## palladium(II) sulfide (PdS) (P4_2/mmc)
r2SCAN meta-GGA results
stiffness matrix element C44: 12.84 GPa
highest Gamma-point phonon wavenumber of the calculated cell: 413.1 cm-1
Poisson's ratio ν_H in the Hill approximation: 0.409
longitudinal acoustic velocity (polycrystalline average): 4.790 km s⁻¹
transverse sound velocity v_t of the polycrystalline aggregate: 1.876 km s⁻¹
elastic Debye temperature θ_D: 238.0 K

## Ag2Ni3Sn2 (R-3m)
MACE-MPA-0 (machine-learned potential) results
stiffness matrix element C44: 20.35 GPa
Poisson's ratio ν_H in the Hill approximation: 0.364
longitudinal acoustic velocity (polycrystalline average): 3.870 km s⁻¹
transverse sound velocity v_t of the polycrystalline aggregate: 1.791 km s⁻¹
elastic Debye temperature θ_D: 236.9 K